With r2SCAN+rVV10, we obtain for hexagonal Rb2S6Ta3 (P-62m, hexagonal) (no spin) a volume per atom of 22.0 A^3/atom.
With r2SCAN, we obtain for InMo6S8 (R-3) a volume per atom of 18.6 A^3/atom.
With r2SCAN, we obtain for TiNbC2 (P4/mmm) a volume per atom of 10.7 A^3/atom.
Calculations on rhombohedral FLuO (R-3m, rhombohedral) with r2SCAN+D4 yield a volume per atom of 13.7 A^3/atom.
Calculations on hexagonal Ga3Pd2Y (P6/mmm, hexagonal) with r2SCAN yield a volume per atom of 17.3 A^3/atom.
With PBEsol, we obtain for hexagonal B6Hf2Mo (P6/mmm, hexagonal) a volume per atom of 9.3 A^3/atom.
Calculations on monoclinic Bi2CuKTe4 (P2/m, monoclinic) with r2SCAN+rVV10 yield a volume per atom of 33.0 A^3/atom.
Calculations on BaLaSnS (Cmcm) with r2SCAN yield a volume per atom of 32.8 A^3/atom.